Simulation summary

formula; symmetry; system; functional; remark; result
the first intermediate in the aqueous cleavage of the Si-N bond of Si(NH2)3-NH2 (a cluster model of silicon nitride) by NH2O⁻; -; "3 further explicit waters, etchant at 1 mol/L, associative path; at this point: adduct"; B3LYP-D4/C-PCM; -; "Si-N distance (bond to the leaving group) 1.788 Å; Si-O distance (new bond) 1.843 Å; angle between the new bond and the bond to the leaving group 85 degrees"
gas-phase reaction e + GeCl3Br → GeCl3 + Br⁺ + 2e; -; -; B2GP-PLYP-D3(BJ)//ωB97X-D3(BJ); not checked against measurements; thermochemical threshold energy at 0 K 14.86 eV
gas-phase ion-pair formation e⁻ + SnH3(NMe2) → SnH3⁻ + NMe2⁺ + e⁻; -; -; r2SCAN-D4//ωB97X-D3(BJ); "not checked against measurements; a ground state's spin is unsure; the ion is taken intact, though it has a lower isomer"; thermochemical threshold energy at 0 K 9.02 eV
nitrogen substituting for oxygen in amorphous indium gallium oxide with In:Ga = 3:1; -; at an O site originally bonded to Ga at 1.81 Å, Ga at 1.99 Å, In at 2.10 Å; DFT-r2SCAN; "a learned potential made the glass; not checked against measurements, and a related check on crystals missed; a single hole may be bound too weakly; one site in one model; includes a lasting rearrangement of the glass"; "transition level below conduction band (0/-1) 0.36 eV; transition level above valence band (0/-1) 0.95 eV"
V_O in low-density a-InGaZnO4 (5.24 g/cm³); -; 168-atom sample no. 5, Fermi level at the conduction band minimum, against ½O2; DFT-r2SCAN; "a learned potential made the glass; not checked against measurements"; formation energy at the most stable site (charge 0) 2.78 eV
HF2⁻-induced Si–O bond scission in Si(CH3)2(OH)–OH (low-k OSG cluster model) in aqueous solution; -; 3 further explicit waters, etchant at 1 mol/L, associative path; r2SCAN-D4/SMD//B3LYP-D4; "this method missed its lab check; the change with temperature is unreliable"; log10 of the Eyring rate per bond in s⁻¹ (80 °C, 1 mol/L of etchant) 2.3
monoclinic (P21/c) ZrO2 with Y on 12.5% of the cation sites, Si on 6.25% of the cation sites and compensating vacancies on 3.12% of the O sites; -; stress-free, one quasi-random Zr26Y4Si2O62 cell; HSE06 on r2SCAN+rVV10 geometries; "not checked against measurements; the monoclinic phase is strongly distorted"; theoretical band gap (counting any defect levels) 5.41 eV
bare, unpassivated (-111) surface of the monoclinic polymorph of HfO2; -; "surface O atom (bonded to 3 Hf; 0.5 Å below the surface's top heavy atom; one of 6 alike)"; r2SCAN+rVV10; -; "shortest bond length O-Hf 2.07 Å; longest bond length O-Hf 2.26 Å"
Si(100)-(2×1), with one H on each dimer atom; -; "band of the antisymmetric C-H stretch of CH2 bonded to C and Si (mixed with the antisymmetric C-H stretch of CH2 bonded to two C; one mode per cell) at the reacting site after the step Si-H* + Si(nPr)(OMe)3 → Si-Si(nPr)(OMe)2* + MeOH, 1.2 nm² cell"; DFT-PBEsol; "not checked against measurements; the product may have lower forms; rough, from few k-points"; infrared intensity (per cell, summed over both in-plane directions) 13 km/mol
bixbyite In2O3; Ia-3; Gd replacing In (GdIn), on the 24d site with 6 O neighbours at a mean 2.19 Å, with the pure elements as reservoirs; rev-vdW-DF2 with HSE06 band edges; "the guest's 4f shell is frozen; not checked against measurements"; "formation energy with Fermi level in mid gap -4.20 eV; most stable charge with Fermi level in mid gap 0.00 e"
gaseous ZnMe(OCH2CF3); -; -; PBE0-D3(BJ); -; "Zn-C distance (centre to ligand) 1.902 Å; Zn-O distance (centre to ligand) 1.786 Å; intrinsic atomic orbital charge on the central Zn 1.28 e; Bader charge on the central Zn 1.01 e"
isolated K⁰–W⁰ atom pair; -; lowest electronic state found; scalar-relativistic r2SCAN; -; "energy of the next electron configuration found above the lowest (0.35 Å apart) 0.45 eV; energy of the next electron configuration found above the lowest (0.6 Å apart) 0.23 eV; energy of the next electron configuration found above the lowest (0.7 Å apart) 0.09 eV; energy of the next electron configuration found above the lowest (0.9 Å apart) 0.56 eV; energy of the next electron configuration found above the lowest (1 Å apart) 0.03 eV; energy of the next electron configuration found above the lowest (1.1 Å apart) 0.07 eV"
gaseous MoCp(CO)(NO); -; name: carbonyl(cyclopentadienyl)(nitrosyl)molybdenum; PBE0-D3(BJ)//ωB97X-D3(BJ); "not checked against measurements; the double hybrid and the other functionals disagree"; "vertical ionization energy 7.19 eV; adiabatic ionization energy 6.99 eV"
zinc-blende GaAs; -; Ru replacing Ga (RuGa), net spin 0 μB at charge +1 and 1 μB at charge 0; DFT-r2SCAN; "from an extrapolated curve; such barriers missed their lab check, and real ones can be far lower"; classical capture barrier from the configuration-coordinate curves (electron capture at charge +1) 0.18 eV
Co at the Σ7 (111) twist grain boundary in fcc Cu; -; substituting for Cu, 2.58 solute atoms per nm²; DFT-r2SCAN; "the solute's site lies off the boundary plane; the solute changed the boundary's structure"; "shortest Co-Cu distance 2.52 Å; Bader charge of the Co solute 0.19 e; expansion normal to the boundary, relative to the clean one 0.01 Å; magnetic moment of the Co solute 1.84 μB"
SiBr4 adsorbed on Mo/Si-terminated tetragonal MoSi2(110); -; -; r2SCAN+rVV10//rev-vdW-DF2; the same calculation in rev-vdW-DF2 missed its lab check on binding energies; "harmonic free energy of adsorption at 10 Pa (200 °C) -1.10 eV; harmonic free energy of adsorption at 10 Pa (300 °C) -0.86 eV; harmonic free energy of adsorption at 10 Pa (400 °C) -0.61 eV"
monoclinic Ga2O3; -; vacancy-C pair (VO–CO), charge +1, spin 1/2, on the O site with 3 Ga at a mean 1.91 Å and the O site with 4 Ga at a mean 2.01 Å, about Cs symmetry, nucleus: Ga with 3 O at 1.87 to 1.89 Å and 1 C at 1.94 Å, 1.94 Å from the atom with the most spin; DFT-HSE06; this charge is never the stable one; "quadrupole coupling eQVzz/h of ⁶⁹Ga -40.6 MHz; field-gradient asymmetry η 0.36; net spin on the atom (in its Voronoi cell) 0.018 electrons; net s spin on the atom (in its PAW sphere) -0.006 electrons; net p spin on the atom (in its PAW sphere) 0.002 electrons; net d spin on the atom (in its PAW sphere) 0.013 electrons"
In-Ga-Zn oxide (amorphous, 1:1:4 metal atomic ratio); -; Ga atom (bonded to 4 O at 1.83 to 1.91 Å), defect-free, quenched sample 4; DFT-r2SCAN; "such values missed their lab check; a learned potential made the glass"; "quadrupole coupling C_Q of ⁷¹Ga 23.9 MHz; field-gradient asymmetry η 0.35"
amorphous SiO2 with 4.1 OH per nm²; -; "F atom (in a molecule with no bond to the surface; bonded to Cl) of intact adsorbed ClF3, coverage 0.69 per nm²"; r2SCAN+rVV10; "one small patch, and a learned potential made the glass; the surface is metastable, as it has a lower form"; "bond length F-Cl 1.62 Å; height above the adsorbate-free surface's top heavy atom -0.7 Å"
aq. reaction producing BH2(NH2) + SiF(OH)3 from Si(OH)3(NHBH2) + HF; -; undissociated molecules at 1 mol/L in pure water, no explicit solvent; ωB97M-V/C-PCM//B3LYP-D4; ωB97M-V favors borates' fluorination far too much, to judge by measurements; Gibbs energy of reaction at 25 °C -93.2 kJ/mol
gas-phase dipolar dissociation e⁻ + AuCl(C2H4) → AuCl⁻ + C2H4⁺ + e⁻; -; -; CCSD(T)//ωB97X-D3(BJ); not checked against measurements; thermochemical threshold energy at 0 K 10.39 eV
unsupported (10-10) nanosheet of 6 cation layers taken from the wurtzite polymorph of GaN (P6_3mc); -; 2×1 cell, with 3 H2O taken up on each face per 33 Å² cell; LDA on r2SCAN+rVV10 geometries; not checked against measurements; energy relative to the bulk wurtzite (P63mc) phase and free H2O at 0 K -199.1 meV per cation
isolated He⁰–Hg⁰ atom pair; -; lowest electronic state found, head-on collision, by centre-of-mass energy; scalar-relativistic PBE0; not checked against measurements; "distance of closest approach (at 1 eV) 1.974 Å; distance of closest approach (at 3 eV) 1.609 Å; distance of closest approach (at 10 eV) 1.246 Å; distance of closest approach (at 30 eV) 0.961 Å; distance of closest approach (at 100 eV) 0.690 Å; distance of closest approach (at 300 eV) 0.4864 Å"
polar Pca2₁ phase of Hf0.5Zr0.5O2 with 3.12 cat.% Mg and compensating vacancies on 1.56% of O sites; -; (001) film at +2% biaxial strain, one quasi-random Zr16Hf15MgO63 cell, single domain, axis 1 the long one and 3 along the polarization as counted from fluorite; DFT (LDA); not checked against measurements; "piezoelectric constant e33 -2.01 C/m²; piezoelectric constant e31 -2.07 C/m²; piezoelectric constant e32 -1.69 C/m²; piezoelectric constant e15 -0.40 C/m²; piezoelectric constant e24 0.57 C/m²"
SiH4* dissociation to SiH3* + H* over Br-precovered (8.8 nm⁻²), Si-terminated C54-TiSi2(111); -; 1.36 nm² cell; harmonic transition-state theory on RPBE//rev-vdW-DF2; "the surface itself rearranges; an adsorbed state may be short-lived; the layer has a lower arrangement that the search missed; the barrier may be too high, as the path starts above the reactants' lowest state; counts from the reactant's rearranged layer; the top may be too high, as its layer is in a higher form than the reactant's; the search may have missed a lower arrangement of the layer; may include a further rebuilding of the surface; the layer is metastable"; log10 of the backward rate constant in s⁻¹ (300 °C, per site at unit coverages) 2.5
hydroxylated α-Al2O3(0001), with 15.3 bridging OH per nm²; -; "band of the O-H stretch of OH bonded to two Al (the higher in wavenumber of 2 such; 2 modes per cell) at the reacting site before the step O-H* + SiH2Cl2 → O-SiH2Cl* + HCl, 1.4 nm² cell"; r2SCAN+rVV10; not checked against measurements; infrared intensity (per cell, field normal to the surface) 25 km/mol
CHCHCCH(ads) → C2H2(ads) + CHC(ads) on IrSi(011) with Si termination, axes b < a < c; -; -; harmonic transition-state theory on rev-vdW-DF2; this method missed its lab check on barriers; "log10 of the forward rate constant in s⁻¹ (200 °C) -9.9; log10 of the forward rate constant in s⁻¹ (300 °C) -5.8; log10 of the forward rate constant in s⁻¹ (400 °C) -2.9; log10 of the backward rate constant in s⁻¹ (300 °C, per site at unit coverages) 1.9"
gaseous GeMe(NH2)⁻; -; doublet, anion of: amido(methyl)germanium; ωB97X-D3(BJ); "more diffuse functions might bind the anion more; the ion is at best metastable"; "zero-point energy 1.631 eV; lowest harmonic wavenumber 145 cm-1; highest harmonic wavenumber 3594 cm-1"
a free-standing (110) film of 6 cation layers cut from tetragonal (P42/nmc) Hf0.5Zr0.5O2; -; indexed on a 3.6 × 3.6 × 5.2 Å cell, Hf and Zr in alternate planes, with 2 H2O taken up on each face per 26 Å² cell; r2SCAN+rVV10; "not checked against measurements; it may have no barrier to the lower form; sensitive to the arrangement of H; only metastable"; "magnitude of the difference between its faces' vacuum levels 0.01 eV; change in ionisation energy from the bare film (from the bulk band edge, mean of both faces) -2.12 eV"
C diffusion along the coincidence interface of Rh(111) with β-Si3N4(0001); -; matched at 25:3 surface cells, rotated by 30°, Si3N4 strained by 2% and 2%; DFT-r2SCAN; "this method missed its lab check; an idealized interface"; "energy of the substitutional C above the most stable state of C there 0.41 eV; energy of the interstitial C above the most stable state of C there 0.00 eV"
B2 NiAl; -; Si replacing Al (SiAl); DFT-r2SCAN; not checked against measurements; isotropic principal value of the elastic dipole (positive if it expands the crystal) -2.3 eV
Au; Fm-3m; Ga on Au's site at the intrinsic stacking fault on (111); r2SCAN (VASP); not checked against measurements; segregation energy (on the site nearest the fault plane, negative if bound) -0.038 eV